Calculated properties

half-Heusler ScAuSn (F-43m) / r2SCAN meta-GGA / density: 8.87 g/cm³ / energy above competing phases: -167 meV/atom / cohesive energy: 4.42 eV/atom
Mo2TcSe3 (P21/m), neutral Se vacancy defect (Vac_Se) / r2SCAN meta-GGA / change of the net moment by a vacancy: 0.00 μB
Sc5Se7 (C2/m) / r²SCAN+rVV10 / elongation of the equilibrium shape: 1.02 / flatness of the equilibrium shape: 1.211 / share of the equilibrium shape on its main form of face: 38 % / mean surface energy of the equilibrium shape: 0.67 J/m² / formation energy of a 5 nm particle: -1.796 eV per atom / sphericity of the equilibrium shape: 0.89
ReNi (Pm-3m) / r2SCAN meta-GGA / density: 16.22 g/cm³ / energy above competing phases: 431 meV/atom / cohesive energy: 5.75 eV/atom / states at Fermi level: 1.43 per eV per atom
Rb3AlO3 (C2/m) / r2SCAN meta-GGA / density: 4.04 g/cm³ / energy above competing phases: -62 meV/atom / cohesive energy: 4.15 eV/atom
TiTaSbO6(001) (P-1) / the study of adsorption in HSE06 (starting from r²SCAN's structures) / adsorption energy of CO by HSE06: -0.03 eV
Mn6Co5Ga (P3m1) / r2SCAN meta-GGA / magnetic moment: 1.55 μB/atom
MnNi2(113) (P4/mmm) / r2SCAN meta-GGA / adsorption energy of whole CH4 in r2SCAN: -0.07 eV
BeAl2O4 (Pnma) / r²SCAN+rVV10 / density: 3.72 g/cm³ / energy above competing phases: -16 meV/atom / cohesive energy: 6.54 eV/atom [observed: density = 3.7 g/cm³ (chrysoberyl, from specific gravity)]
Sc2Mn2C3 (C2/m) / r2SCAN meta-GGA / density: 4.76 g/cm³ / energy above competing phases: 41 meV/atom / cohesive energy: 5.73 eV/atom / states at Fermi level: 0.34 per eV per atom
CaHg2ZnTe4 (I-4) / HSE06 hybrid DFT / theoretical band gap: 1.37 eV
Mn2CrSbO6 (R3) / r²SCAN+U+rVV10 / magnetic moment: 0.00 μB/atom